DFT results

Compound  Symmetry  Functional  Result
monoclinic SScSe  C2/m  r2SCAN  mean electron mass 0.56 electron masses
half-Heusler AsHfIr  F$\bar{4}$3m  r2SCAN  interband ε2 (3 eV) 16; interband ε2 (5 eV) 13
monoclinic C$_5$H$_{12}$ClGaO  P2$_1$/c  r2SCAN+rVV10  mean Bader charge (Ga) 1.63 e; mean Bader charge (H) 0.03 e; mean Bader charge (C) -0.01 e; mean Bader charge (O) -1.23 e; mean Bader charge (Cl) -0.66 e
tetragonal Ba$_2$CsF$_{11}$Ti$_2$  I$\bar{4}$m2  r2SCAN+U  other spins edge below the valence band top 4.61 eV; other spins edge above the conduction band bottom 0.65 eV